Calculations on Zn2(C2H8N2)(HPO3)2 in P21/c with DFT-HSE06 yield a calculated smallest direct gap of 7.06 eV.
With DFT-HSE06, we obtain for AgCuMgSiS4 in I-4 a calculated smallest direct gap of 3.09 eV, a calculated band gap including spin-orbit coupling of 3.00 eV, a density ρ of 3.60 g/cc and a ΔE vs. competing phases of -6 meV atom⁻¹.
Calculations on Ac3BiS3 in P213 with r2SCAN+rVV10 yield a calculated smallest direct gap of 1.46 eV.
Calculations on Ca3SnS4 in I4132 with DFT-HSE06 yield a calculated smallest direct gap of 2.99 eV and a calculated band gap including spin-orbit coupling of 2.65 eV.
With DFT-r2SCAN, we obtain for CaHfTeO6 in Pna21 a calculated smallest direct gap of 3.99 eV.
With DFT-HSE06, we obtain for orthorhombic Cr2Mo3O12 in Pbcn a calculated smallest direct gap of 4.16 eV.
Calculations on LiCuGa2O4 in P21 with DFT-HSE06 yield a calculated smallest direct gap of 1.51 eV, a calculated band gap including spin-orbit coupling of 1.43 eV, a density ρ of 4.98 g/cc and a ΔE vs. competing phases of 69 meV atom⁻¹.
With DFT-HSE06, we obtain for Cu3Ta4O12 in Immm a calculated smallest direct gap of 0.89 eV, a density ρ of 8.46 g/cc and a ΔE vs. competing phases of 47 meV atom⁻¹.
Experiment gives CuAlSe2 (I-42d) a band gap of 2.7 eV. With DFT-HSE06, we obtain for chalcopyrite CuAlSe2 in I-42d a calculated smallest direct gap of 2.33 eV.
Calculations on Y2Hf3N6 in C2/m with DFT-HSE06 yield a calculated smallest direct gap of 2.01 eV and a calculated band gap including spin-orbit coupling of 1.44 eV.
Calculations on B3ON2F in P21 with DFT-HSE06 yield a calculated smallest direct gap of 6.28 eV.
Calculations on NaBiNiWO6 in R3 with DFT-HSE06 yield a calculated smallest direct gap of 3.77 eV and a density ρ of 7.95 g/cc.